Calculations on a H–N defect pair (Hᵢ–N_O) in ZnO (charge state 0) with r²SCAN yield a Bader charge of Zn (mean over 3 atoms 2.0 Å from the defect's centre) of 1.23 e, a Bader charge of Zn (one atom 2.5 Å from the defect's centre) of 1.29 e, a Bader charge of O (mean over 2 atoms 2.7 Å from the defect's centre) of -1.28 e, a Bader charge of O (mean over 2 atoms 2.9 Å from the defect's centre) of -1.27 e, a Bader charge of Zn (mean over 3 atoms 3.2 Å from the defect's centre) of 1.27 e and a Bader charge of O (mean over 2 atoms 3.3 Å from the defect's centre) of -1.27 e.